{"formula": "substitutional Pt on the Au site at the Au(001)/GaAs(001) interface", "case": "1.56×10¹⁴ cm⁻²", "xc": "HSE06", "remark": "a coarse k-mesh; an idealized interface; the same calculation in r2SCAN failed its lab check on Si and Ge", "ΔΦ_Bn (doped − undoped) [eV]": 0.05}
{"formula": "orthorhombic Cs2S(001) covered by trigonal La2O2Se(01-11)", "xc": "r2SCAN+rVV10", "W_sep [J/m2]": 0.37, "shortest nearest-neighbor distance across the interface [Å]": 3.05, "interface dipole Δ [eV]": 1.30}